First-principles data

| formula | space group | case | theory | remark | theoretical E_P at the smallest direct gap [eV] |
|---|---|---|---|---|---|
| HgSrO2 | C2/c | gap: HSE06, wavelength: 589, thickness: 500 | DFT-r2SCAN | - | 0.00 |
| Li3KS2 | P4/nmm | gap: HSE06, wavelength: 589, thickness: 500 | r2SCAN+rVV10 | - | 0.00 |
| BiMnO3 | C2/c | gap: HSE06, wavelength: 589, thickness: 500 | r2SCAN+U | - | 0.16 |
| lanthanum copper oxysulfide | P4/nmm | gap: HSE06, wavelength: 589, thickness: 500 | DFT-r2SCAN | - | 0.00 |
| ScHoS3 | R32 | gap: HSE06, wavelength: 589, thickness: 500 | DFT-PBE | 4f levels left out | 0.77 |
| Pd2NaCs3H4 | Cmcm | gap: HSE06, wavelength: 589, thickness: 500 | DFT-r2SCAN | - | 0.00 |
| BiLi3F6 | P-1 | gap: HSE06, wavelength: 589, thickness: 500 | DFT-r2SCAN | - | 0.00 |
| Al5Ga3O12 | R3 | gap: HSE06, wavelength: 589, thickness: 500 | DFT-r2SCAN | - | 8.12 |